First-principles data

An O atom (bonded to 1 In and 2 Ga; 3.40 Å from the defect) at interstitial H (charge +1; as a hydroxyl; nearest metals Ga at 2.4 Å, Ga at 2.7 Å, Zn at 2.7 Å, Ga at 2.8 Å and Ga at 3.2 Å) in a-InGaZnO$_{4}$ was studied in r²SCAN (remark: not checked against measurements; a learned potential made the glass; includes a lasting rearrangement of the glass; without the cell's charged background, about 0.2 eV higher per unit of positive charge; with the core hole its sign may differ), where its ΔE$_{B}$(O 1s, initial state) with respect to the pristine-film O average equals 0.15 eV and its initial-state oxygen 1s core-electron binding energy minus that of the same atom without the defect equals -0.39 eV.
Within ωB97M-V//r2SCAN+rVV10, the reaction O-MoOCl3* + NH3 → O-MoOCl2(NH2)* + HCl (co-reactant's ligand exchange; following O-H* + MoOCl4 → O-MoOCl3* + HCl; the grafted Mo is bonded to one O of the surface) on alpha-cristobalite SiO$_{2}$ (101) surface, single silanol coverage 4.9 /nm² (1.63 nm² simulation cell) (remark: r2SCAN+rVV10 missed its lab check on barriers; no saddle was found) is found to have a forward reaction barrier from the adsorbed state of 1.68 eV.